First-principles data

(110) Ba$_8$O$_{24}$Sb$_4$Zr$_3$ surface [I4/mmm] | r²SCAN (remark: may be polar) | surface energy γ 1.28 J m-2